compound  symmetry  theory  result
La2Ni4Sb3P  P-4m2  r²SCAN  permittivity at 633 nm (ε1) 2.4; permittivity at 633 nm (ε2) 17
MgCsSbTe3  Cmc2_1  r²SCAN+rVV10  electron density of states mass 1.3 m_e; effective density of conduction states at 300 K 3.8e+19 per cm³; distance to the next conduction band 0.58 eV; hole mass 0.47 m_e; hole density of states mass 0.73 m_e; effective density of valence states at 300 K 1.6e+19 per cm³
GaZnYLa  F-43m  r²SCAN  electrons per atom (filled shells, La 5d) 2.6; band centre from the Fermi level (filled shells, La 5d) -1.87 eV; electrons per atom (filled shells, La 4f) 0.2; band centre from the Fermi level (filled shells, La 4f) -0.95 eV; electrons per atom (filled shells, Y 4d) 2.0; band centre from the Fermi level (filled shells, Y 4d) -1.67 eV
SrMnF6  R-3m  r²SCAN+U  calculated band gap 3.59 eV